First-principles data

Q: What does HSE06 on r2SCAN geometries give for an O atom (bonded to 2 In and 1 Ga; 3.98 Å from the defect) at interstitial H (charge -1; as H on metal; nearest metals In at 1.7 Å, Zn at 3.0 Å, Ga at 3.2 Å, Zn at 3.4 Å and Zn at 3.5 Å) in InGaZnO4 (amorphous, quench rate = 270 K/ps) (remark: such values missed their lab check; a learned potential made the glass; usually not the lowest form at this charge)?
A: The quadrupole coupling C_Q of ¹⁷O is 6.29 MHz.